DFT (r2SCAN) gives Bi2Sn3Sb6 in R3m, No. 160 a volume per atom of 31 Å³/atom.